Task: estimate the r2SCAN+rVV10 result for monoclinic DyTlP$_2$Se$_6$ (P2$_1$).
Answer: Tl 6s orbital occupancy per atom 2.0, DOS-weighted average of E − E$_{VBM}$ over occupied Tl 6s states -4.07 eV, Tl 6p orbital occupancy per atom 1.0, Dy 5d orbital occupancy per atom 1.8, P 3p orbital occupancy per atom 3.0 and Se 4p orbital occupancy per atom 4.4

Task: estimate the r²SCAN result for Sc6FeGe2 (P-62m).
Answer: real relative permittivity (n² − k²) at 633 nm 2.3 and imaginary part of the dielectric function at 633 nm 13